Simulation summary

Q: What does DD-RSH-CAM with spin-orbit coupling give for K2Hg5Se6 [P1]?
A: The calculated energy band gap is 1.70 eV.

Q: What does r2SCAN, for the best-conducting or the mean polarisation give for trigonal CuZnAl [P-3m1]?
A: The energy ħω_pl of the lowest plasma resonance (highest-conductivity or mean polarisation) is 15.44 eV.